Compound & Symmetry & Theory & Result \\
\hline
AgAu3In4La2 & P-4m2, #115 & DFT-r2SCAN & orbital-resolved DOS at E_F for La 5d (eV⁻¹ per La atom) 1.01; orbital-resolved DOS at E_F for La 4f (eV⁻¹ per La atom) 0.12; orbital-resolved DOS at E_F for Ag 4d (eV⁻¹ per Ag atom) 0.078; orbital-resolved DOS at E_F for Au 5d (eV⁻¹ per Au atom) 0.10; orbital-resolved DOS at E_F for In 5s (eV⁻¹ per In atom) 0.044; orbital-resolved DOS at E_F for In 5p (eV⁻¹ per In atom) 0.54 \\
AlCe2Ru & P6_3cm, #185 & DFT-r2SCAN & orbital-resolved DOS at E_F for Ce 5d (eV⁻¹ per Ce atom) 0.52; orbital-resolved DOS at E_F for Ce 4f (eV⁻¹ per Ce atom) 1.29; orbital-resolved DOS at E_F for Ru 4d (eV⁻¹ per Ru atom) 0.19; orbital-resolved DOS at E_F for Al 3p (eV⁻¹ per Al atom) 0.20 \\
Mg2Rh4In2B & I4/mmm & DFT-r2SCAN & orbital-resolved DOS at E_F for Rh 4d (eV⁻¹ per Rh atom) 0.30; orbital-resolved DOS at E_F for In 5s (eV⁻¹ per In atom) 0.068; orbital-resolved DOS at E_F for In 5p (eV⁻¹ per In atom) 0.19; orbital-resolved DOS at E_F for B 2p (eV⁻¹ per B atom) 0.19 \\
Sc4Co3Pt & Pmmm & DFT-r2SCAN & orbital-resolved DOS at E_F for Sc 3d (eV⁻¹ per Sc atom) 0.31; orbital-resolved DOS at E_F for Co 3d (eV⁻¹ per Co atom) 0.12; orbital-resolved DOS at E_F for Pt 5d (eV⁻¹ per Pt atom) 0.10 \\
Mg2OSc6 & Fm-3m, #225 & DFT-r2SCAN & orbital-resolved DOS at E_F for Sc 3d (eV⁻¹ per Sc atom) 1.09; orbital-resolved DOS at E_F for O 2p (eV⁻¹ per O atom) 0.053 \\
Bi8InSr4 & Pmm2, #25 & r2SCAN+rVV10 & orbital-resolved DOS at E_F for Sr 4d (eV⁻¹ per Sr atom) 0.16; orbital-resolved DOS at E_F for In 5s (eV⁻¹ per In atom) 0.069; orbital-resolved DOS at E_F for In 5p (eV⁻¹ per In atom) 0.16; orbital-resolved DOS at E_F for Bi 6s (eV⁻¹ per Bi atom) 0.025; orbital-resolved DOS at E_F for Bi 6p (eV⁻¹ per Bi atom) 0.37 \\
B3CrV & Cmcm, #63 & DFT-r2SCAN & orbital-resolved DOS at E_F for V 3d (eV⁻¹ per V atom) 0.55; orbital-resolved DOS at E_F for Cr 3d (eV⁻¹ per Cr atom) 0.84; orbital-resolved DOS at E_F for B 2p (eV⁻¹ per B atom) 0.058 \\
In3LaPd4 & R-3m, #166 & DFT-r2SCAN & orbital-resolved DOS at E_F for La 5d (eV⁻¹ per La atom) 0.87; orbital-resolved DOS at E_F for La 4f (eV⁻¹ per La atom) 0.078; orbital-resolved DOS at E_F for Pd 4d (eV⁻¹ per Pd atom) 0.21; orbital-resolved DOS at E_F for In 5s (eV⁻¹ per In atom) 0.081; orbital-resolved DOS at E_F for In 5p (eV⁻¹ per In atom) 0.42 \\